Simulation summary

[r2SCAN+rVV10] Y2MnS4 in Cmc21: E_form = -2.0 eV per atom
[rev-vdW-DF2] monoclinic PdGa₂I₈ in No. 12: mass per unit volume = 4.90 g/cm3, energy relative to competing phases = 7 meV per atom